Computed values

compound & system & theory & remark & core-level O 1s binding-energy shift (relative to the perfect crystal) [eV] \\
\hline
alpha-aluminum oxide & Si-Zn pair (Si_Al–Zn_Al), charge 0, atom: O with 1 Si at 1.82 Å, 2 Al at 1.84 to 1.88 Å and 1 Zn at 2.25 Å, 1.8 Å from the defect & HSE06 ΔSCF on r2SCAN geometries & such values missed their lab check & -0.03 \\